Computed values

compound; system; method; remark; total energy difference with respect to the wurtzite phase [meV per formula unit]
zincblende Zn0.67Mg0.33O with 4.17% Ge and 4.17% charge-compensating vacancies on the cation sublattice; 0 GPa, Zn28Mg16Ge2O48 quasirandom supercell, single configuration; r2SCAN+rVV10; not checked against measurements; 43.9
beryllium and tin co-doped GaN, hexagonal BN-like polymorph with planarity enforced, 4.17% and 4.17% of cation sites respectively; 0 GPa, Ga44Be2Sn2N48 quasirandom supercell, single configuration; HSE06 on r2SCAN+rVV10 geometries; not checked against measurements; 464.2